Calculated properties

Q: What does DFT (PBEsol) give for SrMgTi2SnO8 (Cm) (remark: without LO-TO splitting)?
A: The highest optical phonon frequency at Γ is 682 cm-1.